Computed values

Calculations on the reaction HexSH → C6H13S* + H* (by S-H scission, opening one of the surface's Si-O bonds; HexSH = hexanethiol) on amorphous SiO2 with 4.1 OH per nm² (1.45 nm² cell) with HSE06-D3(BJ)//r2SCAN+rVV10 (remark: r2SCAN+rVV10 missed its lab check on barriers; a lower path may exist; one patch of a glass that a learned potential made; the saddle covers only part of the step; the slab has a lower form) yield a barrier height measured from the adsorbed state of 1.73 eV and an energy of the transition state with respect to the separated reactants of 0.57 eV. With DD-PBE0, we obtain for N occupying the oxygen site in a-InGaZnO₄ (O site with d(O–Ga) = 1.84 Å, d(O–Zn) = 1.96 Å, d(O–In) = 2.19 Å in the defect-free cell) (remark: a learned potential made the glass; not checked against measurements, and a related check on crystals missed; a single hole may be bound too weakly; one site in one model; includes a lasting rearrangement of the glass) an E_CBM - E(0/+1) of 1.68 eV, an E_CBM - E(-1/0) of 0.80 eV, an E(0/+1) - E_VBM of 1.85 eV and an E(-1/0) - E_VBM of 2.73 eV. Calculations on the elementary step O₂* → 2O* on Ru(10-15) in the presence of 5.9 C₂H₅* per nm² (1.35 nm² of surface per periodic cell) with r2SCAN+rVV10//rev-vdW-DF2 (remark: not checked against measurements; it may split as it lands; the layer rearranges into a lower form than its reference; the layer has a lower arrangement that the search missed; the search may have missed a lower arrangement of the layer) yield a reaction energy at infinite separation of the adsorbed species of -3.65 eV.